Simulation summary

* Sr7Tl6Br2 (space group Cmmm): r2SCAN+rVV10 spin polarisation of the current, negative for the minority spin 0.0 %, root-mean-square Fermi velocity 8.27 10⁵ m/s, lowest plasma frequency of any direction 0.29 eV, resistivity times mean free path 25.4 10⁻¹⁶ Ω m², resistivity times mean free path, along the best axis 16.9 10⁻¹⁶ Ω m², highest plasma frequency of any direction 5.00 eV
* K3SeBr (space group R3c): r2SCAN+rVV10 formation energy -1.48 eV/atom
* RbKGe2I6 (space group R3): HSE calculated least direct gap 2.07 eV, calculated band gap with spin-orbit coupling 1.93 eV
* CuC4N3 (space group P-1): r2SCAN+D4 volume 13.7 Å³/atom
* YZn6Ga2 (space group P4/mmm): r2SCAN+rVV10 density 7.13 g/cm³, energy above competing phases 48 meV/atom, cohesive energy 2.53 eV/atom, states at Fermi level 0.22 per eV per atom
* KNaBe2F6 (space group P1): HSE06, on the structure from r2SCAN+rVV10 electronic permittivity in HSE06 1.73
* RbZn2Sb2 (space group I4/mmm): r²SCAN net magnetic moment 0.00 μB/atom
* Ag2ZnF4 (space group I4/mmm): r²SCAN (remark: without LO-TO splitting) highest zone-center phonon frequency 485 cm-1